First-principles data

When a (10$\bar{1}$0)-oriented surface of BaLa$_{3}$ [No. 166] (10.8 Å film) is calculated with hybrid DFT (HSE06), the work function is 2.58 eV.

When a (110) film of CaLaPdAu (about 10 Å thick) is calculated with DFT (r2SCAN), the work function is 2.69 eV.

We ran DFT (LDA) on the (001) surface of CaGa2Al [Pnma] (16.7 Å film) and found that its work function is 3.96 eV.

We ran hybrid DFT (HSE06) on a (110)-oriented surface of Pt$_{2}$Ni$_{3}$B$_{2}$ [No. 12] (8.4 Å film) and found that its work function is 5.27 eV.

We ran hybrid DFT (HSE06) on a (100)-oriented surface of SrAg$_{2}$GaS$_{4}$ [No. 121] (13.5 Å film) and found that its work function is 6.40 eV.

When the (100) surface of alpha-Sr2VO4 [I4/mmm] (9.4 Å film) is calculated with hybrid DFT (HSE06), the work function is 2.80 eV.

When substitutional Cl on the O site in a sheet of NiO$_{2}$ (1 in 24) is calculated with AM05 (remark: doubtful), the work function is 6.58 eV.

When a (001)-oriented surface of Hf$_{2}$Sn [No. 139] (4.8 Å film) is calculated with mBEEF, the work function is 3.50 eV.